Calculated properties

DFT-r2SCAN gives a nearest-neighbor C_S–N_S pair in 2H-MoS2 (2H stacking, experimental cell dimensions, defect charge -1, trigonal C3v configuration) a carbon–nitrogen bond distance in the defect center of 1.569 Å and a total magnetic moment (spin contribution) of 0 Bohr magnetons.
HSE06//r²SCAN+rVV10 predicts that the removal of one surface atom as H2O(g) on previously adsorbate-free (111) face of Cu2O loaded with 7.3 HCl per square nanometer (A = 1.24 nm² per surface cell) (remark: not checked against measurements; a rebuilt layer, which a real surface needn't reach; an upper bound) has an energy required for removal at the least strongly held site found, any ligands being taken from the surface of 0.95 eV.
r²SCAN+rVV10 predicts that the ligand transfer F* + SiH4 → H* + SiH3F, which hands H to a top Zn atom (originally bonded to 4 F and 1 O) on fluorinated wurtzite ZnO(10-10), with 11.9 F per nm² (1.34 nm² cell) (remark: the surface is metastable, as it has a lower form) has a change in zero-point energy from the adsorbed state to the transition state of 0.01 eV, a zero-point correction to the apparent activation barrier, measured from the separated reactants of 0.06 eV, a change in zero-point energy on adsorption, before reaction of 0.05 eV and a zero-point contribution to the reaction energy with reactants and products both at infinite separation of 0.03 eV.
G0W0@ωB97X-D3(BJ)//ωB97X-D3(BJ) gives gaseous Al(Me-amd) (name: (N,N'-dimethylacetamidinato)aluminium) (remark: not checked against measurements) a BE of occupied level 14 (levels counted from the highest, degeneracies grouped) of 21.4 eV, a BE of occupied level 15 (levels counted from the highest, degeneracies grouped) of 23.3 eV, a BE of occupied level 16 (levels counted from the highest, degeneracies grouped) of 24.1 eV, a BE of occupied level 17 (levels counted from the highest, degeneracies grouped) of 26.7 eV and a BE of occupied level 18 (levels counted from the highest, degeneracies grouped) of 29.5 eV.
HSE06 on r²SCAN geometries gives an In atom (bonded to 6 O; 3.79 Å from the defect) at two interstitial H from a split H2 (charge 0; as one H on metal and a hydroxyl; the metals nearest to either H are In at 1.9 Å, In at 2.0 Å, In at 2.5 Å, In at 2.6 Å and In at 2.7 Å) in amorphous In-Ga-Zn-O (In:Ga:Zn = 10:1:1) (remark: such values missed their lab check, which had only other elements; a learned potential made the glass) a ¹¹⁵In NMR quadrupolar coupling parameter C_Q of 335 MHz.
RPBE gives interstitial O at the coincidence interface of Al3Sc(111) with O-terminated α-quartz SiO2(0001) (one solute atom per 0.87 nm², matched at 3:4 surface cells, rotated by 30°, SiO2 strained by 1.7% and 1.7%) (remark: not checked against measurements; an idealized interface, with no sites tried inside the SiO2; the partner has distorted; may depend strongly on the coverage; a lower structure may exist) a most negative segregation energy from an interstitial site in bulk Al3Sc (negative if segregation is favoured) of -2.29 eV.
finite-field PBEsol gives those unreacted O-H bonds that were held in place (2 per cell) around the step O-HfCl3* + H2O → O-HfCl2(OH)* + HCl (earlier: HfCl4 binds at O-H and loses Cl as HCl) on amorphous InGaZnO4 with 6.9 OH/nm² (A_cell = 1.2 nm²) (remark: not checked against measurements; one small patch, and a learned potential made the glass; other bonds also changed, which the equation doesn't show; each bond is taken as a local mode) a ΣI_IR of their stretches (before the step, E ∥ surface normal) of 33 km/mol.
r²SCAN molecular dynamics predicts that a recoiling P atom in InP (F-43m) (15.7 eV PKA bonded to 4 In, 144-atom supercell, 0 K, recoil along [-0.08 -1 -0.75], 33° from the direction to a bonded neighbor, impact parameter 0.7 Å relative to the P atom 4.1 Å ahead, single trajectory) (remark: may depend on what counts as a vacant site) has a final N_vac(In) of 0.00 and a final N_vac(P) of 0.00.
DD-RSH-CAM predicts that Sr_Sn in rutile SnO2 (remark: the host's gap may be too wide) has a double donor level (2+/1+) above Ev of 1.10 eV, a double donor level (2+/1+) below Ec of 3.05 eV, a donor level (1+/0) above Ev of 1.44 eV, a donor level (1+/0) below Ec of 2.70 eV, an acceptor level (0/1-) above Ev of 2.01 eV and an acceptor level (0/1-) below Ec of 2.13 eV.
r²SCAN+rVV10//rev-vdW-DF2 gives the elementary step AlH3(N(CH3)3)(ads) → AlH3(ads) + N(CH3)3(ads) on Rh(111) bearing a F precoverage of 9.9 nm⁻² (lateral cell area: 1.01 nm²) (remark: the same calculation in rev-vdW-DF2 missed its lab check on clean surfaces' barriers; the energy of spin polarization is rev-vdW-DF2's; any barrier to entering the layer is left out; the slab's lower magnetic state isn't used) an ETS relative to the gas-phase reactant of -1.74 eV.
binary-encounter-Bethe (BEB) theory on G0W0 levels//ωB97X-D3(BJ) predicts that gaseous RuBr(CO)4 (name: bromotetracarbonylruthenium) (remark: not checked against measurements) has a total electron impact ionisation cross-section at 50 eV of 19.9 Å², a total electron impact ionisation cross-section at 70 eV of 21.5 Å², a total electron impact ionisation cross-section at 100 eV of 21.3 Å², a total electron impact ionisation cross-section at 200 eV of 17.6 Å², a total electron impact ionisation cross-section at 500 eV of 10.7 Å² and a total electron impact ionisation cross-section at 1000 eV of 6.58 Å².
TASK predicts that a Se vacancy with added O near the interface of amorphous Al2O3 on monolayer WSe2 (interface 1, 1.6 Å deep in the monolayer WSe2) (remark: one site in one model; one charge is only metastable; includes a wider rearrangement of the stack; an unsure charge correction; the same calculation in HSE06 missed its lab check) has an energy separation from the monolayer WSe2 VBM up to the (0/-2) transition level of 1.82 eV and an energy separation from the monolayer WSe2 VBM up to the (-2/-3) transition level of 1.83 eV.
RPBE//rev-vdW-DF2 gives the reaction Si3H8* → SiH3SiHSiH3* + H* on Si-terminated Mo3Si(110) precovered with 14.8 F per nm² (1.35 nm² cell) (remark: the surface itself rearranges; counts from the reactant's rearranged layer; may include a further rebuilding of the surface; it binds differently on the clean surface) a change in apparent activation energy relative to the clean surface, both measured from the gas phase of 2.93 eV.
r²SCAN-D4//ωB97X-D3(BJ) predicts that the gas-phase abstraction Ti(CH3CH(CH3)O)4 + H → Ti(CH3CH(CH2)O)(CH3CH(CH3)O)3 + H2 (remark: the same calculation in ωB97M-V missed its lab check on activation energies) has an enthalpy of the doublet transition state relative to the separated reactants at 298 K of 9.6 kJ mol⁻¹.
r²SCAN on HSE06 geometries predicts that Ta on Hf's site next to Zr on Hf's site in monoclinic HfO2 (P21/c) (charge -1, spin 1, about C1 symmetry, nucleus: Hf with 7 O at 2.04 to 2.26 Å, 3.4 Å from the atom with the most spin) has a Voronoi spin population of the atom of 0.021 electrons.
HSE06-D3(BJ) on r²SCAN+rVV10 geometries gives a bilayer of boron phosphide on WSSe (S-W-Se from the bottom) in AbA Ab stacking (anion positions in capital letters, lowest plane first, strained to remove the lattice mismatch) (remark: not checked against measurements; sensitive to the layer spacing, which this method didn't relax) a relative stacking energy (reference: AbA Bc) of 72.37 meV per unit cell.
DFT-HSE06 gives Rh_Al in InAl3As4 (P-43m) (chemically ordered alloy, elemental reservoirs (Δμi = 0 for all species)) (remark: a hybrid suits this metal reservoir poorly; not checked against measurements) a defect formation energy at mid-gap of 2.09 eV, an energetically most favorable charge state, Fermi level halfway between VBM and CBM of 0.00 e, a ΔEf(q = +1) with the Fermi energy at the VBM of 1.60 eV, a ΔEf(q = 0) with the Fermi energy at the VBM of 2.09 eV, a ΔEf(q = -1) with the Fermi energy at the VBM of 3.19 eV and a ΔEf(q = -2) with the Fermi energy at the VBM of 4.97 eV.
DD-PBE0 on HSE06 geometries predicts that a nearest-neighbor B_Si–H_i pair in hafnon (HfSiO4) (charge -1, spin 1/2, about C1 symmetry, nucleus: Hf with 8 O at 2.10 to 2.35 Å, 3.41 Å from the atom with the most spin) (remark: this charge is never the stable one; the isotropic part lacks core polarization) has an isotropic hyperfine coupling constant of ¹⁷⁷Hf of 28.1 MHz and a ¹⁷⁷Hf dipolar HFC A_dip (A∥ = A_iso + 2A_dip) of 1.27 MHz.
HSE06 on r²SCAN geometries gives an extra Mn atom in hydrogenated amorphous silicon nitride (SiN:H) with 20% H (charge +2, Fermi level at mid-gap, mean over cells' lowest sites) (remark: not checked against measurements; the glass is a bond-switching model; the guest binds to a flaw of the glass in some cells) a solution energy relative to a free manganese atom of -1.45 eV.
DFT-r2SCAN predicts that an O atom (bonded to 2 In, 1 Ga and 1 Zn at 1.98 to 2.27 Å) in amorphous In-Ga-Zn-O (In:Ga:Zn = 2:1:2) (undefected host, quenched structure no. 7) (remark: such values missed their lab check; a learned potential made the glass) has a nuclear quadrupole coupling constant C_Q of ¹⁷O of -2.19 MHz and an EFG tensor asymmetry of 0.31.
LAK on r²SCAN geometries gives a Zn atom (bonded to 4 O; 2.62 Å from the defect) at interstitial H (charge +1; as a hydroxyl; nearest metals Zn at 2.4 Å, Zn at 2.4 Å, Zn at 2.6 Å, Zn at 2.6 Å and In at 2.7 Å) in amorphous In-Zn mixed oxide with a molar In-to-Zn ratio of 1:5 (remark: such values missed their lab check; a learned potential made the glass) a ⁶⁷Zn quadrupolar coupling constant C_Q of 17.1 MHz.
optB88-vdW//rev-vdW-DF2 predicts that the bond-breaking step RuCl2(CO)3* → RuCl(CO)3* + Cl* on silicon-precovered ruthenium (0001), 11.8 Si nm⁻² (lateral cell area: 1.02 nm²) (remark: the same calculation in rev-vdW-DF2 missed its lab check on clean surfaces' barriers; the surface itself rearranges; an adsorbed state may be short-lived; it may split as it lands; the layer has a lower arrangement that the search missed; an earlier saddle may be higher) has an activation barrier relative to the adsorbed reactant of 0.16 eV.
PBEsol on HSE06 geometries predicts that a nearest-neighbor Si_Zr–Ta_Zr pair in monoclinic ZrO2 (charge 0, spin 1/2, about C1 symmetry, nucleus: O with 3 Zr at 2.07 to 2.17 Å, 2.8 Å from the atom with the most spin) (remark: this charge is never the stable one) has an isotropic ¹⁷O hyperfine constant A_iso of -24.9 MHz, an anisotropic ¹⁷O hyperfine coupling constant b (A∥ = a + 2b) of -2.41 MHz, a ¹⁷O quadrupole coupling constant of -1.00 MHz and a Voronoi spin population of the atom of 0.034 electrons.
r²SCAN with half a core hole predicts that an O atom (neighbours Ga at 1.85 Å (which has 4 O), Ga at 1.87 Å (4 O), Ga at 1.92 Å (4 O); 3.99 Å from the defect) at an O vacancy (charge +2; the missing O was bonded to 2 Ga and 1 Zn; nearest metals Ga at 2.1 Å, Zn at 2.1 Å, Ga at 2.5 Å, Zn at 2.8 Å and Ga at 3.1 Å) in amorphous Ga-Zn oxide (Ga:Zn = 2:1) (1 eV broadening, energy scale calibrated to ZnO's measured peak) (remark: such values missed their lab check; a learned potential made the glass; includes a lasting rearrangement of the glass) has an O K-edge XANES onset energy at σ = 0.25 Mb of 532.93 eV, an O K-edge XAS centroid (528–548 eV) of 539.46 eV, a photon energy of the 1st of 2 absorption maxima at the oxygen K edge of 536.4 eV and an O K-edge NEXAFS peak energy (2nd peak out of 2) of 543.3 eV.